Calculated properties

- Ti2MnPt2CoAl2 [C2]: HSE06 (remark: not the ground state) magnetization M 0.25 μB per atom